First-principles data

CuRh3 (space group P4/mmm) (on the lattice of IrRh3) was studied in r²SCAN, where its DOS near EF (about ±0.2 eV) equals 1.069 states/eV per atom, its mean carrier speed at the Fermi energy equals 3.730 10⁵ m/s, its orientationally averaged unscreened plasma frequency equals 6.443 eV, its unscreened plasma energy in the basal plane equals 6.768 eV, its ωp ∥ c equals 5.738 eV and its ρ × λ (directional average) equals 6.138 10⁻¹⁶ Ω m².
Within r²SCAN, C1 Mo4 N1 Si2 (space group P-3m1) (cell parameters taken from Ti4Si2CN) is found to have a DOS near EF (about ±0.2 eV) of 0.846 states/eV per atom.
Au1 Ta1 (space group P4/nmm) (under uniaxial strain of +2.4% in the [100] direction, other dimensions fixed) was studied in r²SCAN, where its DOS near EF (about ±0.2 eV) equals 0.710 states/eV per atom, its mean carrier speed at the Fermi energy equals 5.422 10⁵ m/s, its E(ε) − E(0) equals 9.140 meV atom⁻¹ and its uniaxial normal stress (compression negative) equals 6.045 GPa.
Within r²SCAN, Ba1 In3 Mg1 (space group I4mm) is found to have a DOS near EF (about ±0.2 eV) of 0.330 states/eV per atom, an orientationally averaged unscreened plasma frequency of 4.104 eV, an unscreened plasma energy in the basal plane of 4.704 eV, a ρ × λ (directional average) of 22.83 10⁻¹⁶ Ω m², a basal-plane ρλ of 18.11 10⁻¹⁶ Ω m² and a ρλ along the c-axis of 47.77 10⁻¹⁶ Ω m².
Within HSEsol, Pt1 Rh1 V1 W1 (space group Pmmm) (under +3% shear between [100] and [001]) is found to have a DOS near EF (about ±0.2 eV) of 0.381 states/eV per atom, a mean carrier speed at the Fermi energy of 7.466 10⁵ m/s, an E(ε) − E(0) of 7.672 meV atom⁻¹ and a shear component of the stress tensor of 5.937 GPa.
Pd2 Zn1 Zr1 (space group I4/mmm) was studied in DFT-LDA, where its DOS near EF (about ±0.2 eV) equals 0.704 states/eV per atom and its mean carrier speed at the Fermi energy equals 1.782 10⁵ m/s.
Hf2SnSb3 (space group P-4m2) (+0.75% biaxial strain in the (100) plane) was studied in TPSS, where its DOS near EF (about ±0.2 eV) equals 0.374 states/eV per atom.
MgIn8 (space group I4/mmm) was studied in r²SCAN (remark: doubtful), where its DOS near EF (about ±0.2 eV) equals 0.385 states/eV per atom.
Within DFT-LDA, In1 Ir2 Zr1 (space group I4/mmm) is found to have a DOS near EF (about ±0.2 eV) of 0.257 states/eV per atom and a mean carrier speed at the Fermi energy of 8.106 10⁵ m/s.
Within DFT-LDA, C1 Ta2 (space group R-3m) (cell parameters taken from Zr2C) is found to have a DOS near EF (about ±0.2 eV) of 0.614 states/eV per atom and a mean carrier speed at the Fermi energy of 2.803 10⁵ m/s.
C1 Hf2 N2 Ti1 (space group I4mm) (cell parameters taken from TiNb2CN2) was studied in GGA-PBEsol, where its DOS near EF (about ±0.2 eV) equals 0.289 states/eV per atom, its orientationally averaged unscreened plasma frequency equals 6.337 eV, its unscreened plasma energy in the basal plane equals 6.775 eV, its ωp ∥ c equals 5.354 eV, its ρ × λ (directional average) equals 9.344 10⁻¹⁶ Ω m² and its basal-plane ρλ equals 8.323 10⁻¹⁶ Ω m².
Pt2 Si1 Zn2 (space group P-3m1) was studied in MS1, where its DOS near EF (about ±0.2 eV) equals 0.297 states/eV per atom.